| Compound | Symmetry | Case | Functional | Remark | Result |
|---|---|---|---|---|---|
| Cl4GaOTa | C2, #5 | - | r2SCAN+rVV10 | - | a-axis length 12.22 Å; b-axis length 3.872 Å; unit-cell parameter c 7.060 Å; calculated density 4.256 g/cm3; average nearest-neighbor distance ⟨dNN⟩ 2.302 Å; cell angle beta (conventional cell) 107.4 ° |
| Ti2MoAu | Fm-3m | (110) surface, 4.5 Å film | r2SCAN meta-GGA | - | theoretical band-gap energy 0.00 eV |
| MgHf4Zn5 | P4/mmm | (110) surface, 6.9 Å film | optPBE-vdW | doubtful: it includes the strain energy of another functional's geometry | surface energy γ 1.50 J m⁻² |
| BaO6SrWZn | F-43m, #216 | neutral V_Ba, 40-atom supercell, referenced to the pure elements | HSE06 hybrid DFT | doubtful: it includes the strain energy of another functional's geometry | formation energy E_f 10.86 eV |
| AgCu6 | R-3 | - | PET-MAD-S 1.6 (machine-learned potential) | - | average volume per atom 12.4 Å3/atom |
| NbO10VW2 | P4mm, #99 | neutral v_O (next to 1 V and 1 W), 28-atom supercell, referenced to the pure elements | optPBE-vdW | doubtful: it includes the strain energy of another functional's geometry | formation energy E_f 4.10 eV |
| CaCuSn | Pnma | As substituting for Sn, 1 in 8 | GGA-PBEsol | - | energy of substitution -0.59 eV |
| AgAuPdSn | P3m1 | - | SevenNet-0 (machine-learned potential) | - | average volume per atom 19.1 Å3/atom |